Computed values

Crystal, Symmetry, Method, Formation energy per atom [eV atom⁻¹]
Sr24TaW7O48, P-1, r2SCANh, -2.98
FeRu3O8, Immm, DFT-r2SCAN, -1.27